Simulation summary

* the reaction AlH(CH3)2F* → Al(CH3)2F* + H* on Al/Ru-terminated RuAl(110): rev-vdW-DF2 (remark: the saddle has no imaginary mode on a rigid slab; the saddle is mainly another motion than the bond's breaking) length of the breaking Al-H bond in the transition state 1.94 angstrom, Bader charge on the adsorbate in the transition state (net) -0.44 e, change in forward activation energy on including zero-point energy -0.02 eV
* surface reaction AlHCl* → AlCl* + H* on aluminum-terminated D023-ZrAl3(110): rev-vdW-DF2 length of the breaking Al-H bond in the transition state 3.19 angstrom, ν‡ (magnitude of the imaginary frequency, fixed slab) 288 1/cm, Bader charge on the adsorbate in the transition state (net) -0.95 e, change in forward activation energy on including zero-point energy -0.06 eV
* the reaction AlH(N(CH3)3)* → Al(N(CH3)3)* + H* on Al-terminated Ni2Al3(10-11): rev-vdW-DF2 length of the breaking Al-H bond in the transition state 3.05 angstrom, ν‡ (magnitude of the imaginary frequency, fixed slab) 255 1/cm, change in forward activation energy on including zero-point energy -0.05 eV
* H-transfer step AlH3(N(CH3)3)* → AlH2(N(CH3)3)* + H* on Ir(111) carrying 6.8 preadsorbed Cl per nm², periodic surface cell of 1.03 square nanometres: rev-vdW-DF2 (remark: the saddle has no imaginary mode on a rigid slab) length of the breaking Al-H bond in the transition state 1.97 angstrom, Bader charge on the adsorbate in the transition state (net) 1.50 e, change in forward activation energy on including zero-point energy 0.01 eV